## Sn<sub>3</sub>CuPt<sub>4</sub>Ba<sub>2</sub> (P-4m2)
r²SCAN results
calculated band gap with SOC: 0.00 eV